Simulation summary

amorphous Al₂O₃ bearing 7.2 OH groups per square nanometer, C atom (bonded to H and 2 O) of intact adsorbed HCOOH, adsorbate coverage of 0.90 per nm²
functional: r²SCAN on r²SCAN+rVV10 geometries
remark: one small patch, and a learned potential made the glass; the surface is metastable, as it has a lower form; at best metastable, as a reacted form is lower
Bader charge of C (ground state): 1.65 e

clean Ir(111) surface, C atom (bonded to H and C, and to 2 Ir of the surface; one of 2 alike) of intact adsorbed C2H2, adsorbate coverage of 0.98 per nm²
functional: r²SCAN on r²SCAN+rVV10 geometries
Bader charge of C (ground state): -0.20 e
Bader charge of C (with the core hole, counting its charge): -1.10 e
adsorbate's gain of Bader electrons with the core hole (which overstates the charge transfer): 1.03

clean Ru(0001) surface, C atom (bonded to 3 H and N; one of 8 alike) of intact adsorbed Ti(NMe2)4, adsorbate coverage of 0.99 per nm²
functional: r²SCAN on r²SCAN+rVV10 geometries
Bader charge of C (ground state): 0.29 e
Bader charge of C (with the core hole, counting its charge): -0.81 e
adsorbate's gain of Bader electrons with the core hole (which overstates the charge transfer): 0.60
range of the initial-state C 1s shifts over the like atoms (highest less lowest): 0.52 eV

H-terminated Si(100)-(2×1) (one H per dimer atom), C atom (in C3H7Cl2Si; bonded to 2 H and 2 C) of the adsorbed product of the step Si-H* + Si(nPr)Cl3 → Si-Si(nPr)Cl2* + HCl, adsorbate coverage of 0.85 per nm²
functional: r²SCAN on r²SCAN+rVV10 geometries
remark: the product may have lower forms
Bader charge of C (ground state): 0.04 e
Bader charge of C (with the core hole, counting its charge): -1.07 e
adsorbate's gain of Bader electrons with the core hole (which overstates the charge transfer): 0.26